Calculated properties

Compound, Case, Method, Remark, Result
single Ar atom on a freestanding h-BN monolayer with one N vacancy, "the relaxed defect's two sides differ, and one is called the upper, in its physisorption well on the upper side", r²SCAN+rVV10, -, total spin magnetic moment 1 μ_B
O vacancy decorated with 2 H near the interface of amorphous SiO2 on amorphous InGaZnO4 (model no. 2), 1.3 Å into the a-InGaZnO4 from interface 2, HSE06, one site in one model, total spin magnetisation in charge state 0 0.00 μ_B